Computed values

Task: estimate the HSE06, on the structure from r2SCAN, of the electrons alone, at long wavelengths result for HfSnO4 (space group P2/c).
Answer: Δn (HSE06) 0.052 and HSE06 refractive index 2.003

Q: What does r2SCAN give for triclinic BaGa2SiSe6 (space group P1)?
A: The κ_lat along the a axis at 300 K from the phonon Boltzmann equation in r2SCAN is 0.68 W/(m K), the component of the lattice thermal conductivity tensor along b at 300 K (DFT-r2SCAN, BTE) is 0.73 W/(m K), the κL along c at 300 K (r2SCAN-BTE) is 0.68 W/(m K), the phonon mean free path at 50% cumulative lattice thermal conductivity at 300 K (BTE, r2SCAN) is 14.0 nm, the directionally averaged lattice thermal conductivity κl at 300 K for a monoisotopic composition (Peierls–Boltzmann equation, r2SCAN) is 0.72 W/(m K) and the four-phonon scattering rate of heat-carrying phonons normalized to their total rate at 300 K (Boltzmann equation, r2SCAN functional) is 14.3 %.

Task: estimate the r2SCAN, at 300 K with vibrations result for monoclinic HfZr2C2 (space group C2/m).
Answer: V(300 K) from r2SCAN with phonon contributions 15.58 Å³ per atom

Task: estimate the r2SCAN result for orthorhombic NiPt2 (space group Pnma).
Answer: magnetic moment 0.54 Bohr magnetons per atom

Task: estimate the r2SCAN result for Ba5SbI4 (space group I4/m).
Answer: density ρ 5.04 g/cm³, E_hull (compound itself excluded from the hull) 11 meV per atom, cohesive energy per atom 3.39 eV per atom and DOS at EF 0.55 per eV per atom

Q: What does r2SCAN+rVV10 give for hexagonal CaAl2P2 (space group P63/mmc)?
A: The density ρ is 2.45 g/cm³, the E_hull (compound itself excluded from the hull) is 25 meV per atom and the cohesive energy per atom is 4.26 eV per atom.

Q: What does r2SCAN give for the hexagonal Sc2Al (11-24) surface (space group P63/mmc)?
A: The electron work function is 3.69 eV.

Task: estimate the r2SCAN+rVV10 result for the orthorhombic Ag2SbSe3 (112) surface (space group Pnma).
Answer: surface energy γ 0.53 J m-2

Task: estimate the AMSET, without screening, in r2SCAN with spin-orbit coupling result for chalcostibite CuSbS2 (space group Pnma) (temperature: 600, carriers: electrons, doping: 19).
Answer: AMSET-calculated electron mobility μe at 600 K 16 cm²/(V s), Seebeck coefficient calculated with AMSET at 600 K and an electron concentration of 10¹⁹ cm⁻³ -505 uV/K and AMSET power factor at 600 K and optimal electron doping 33.7 μW/(cm K²)

Q: What does TASK give for monoclinic ordered CuAlTe0.5Se1.5 (space group C2)?
A: The computed offset of the lowest direct gap above the band gap from the TASK meta-GGA is 0.00 eV.

Q: What does r2SCAN+rVV10 give for the (101) surface of SrGa4Se7 (space group Pmn21)?
A: The surface energy γ is 0.53 J m-2.

Task: estimate the HSE06 result for rhombohedral cadmium orthosilicate (space group R-3).
Answer: magnetic moment 0.00 Bohr magnetons per atom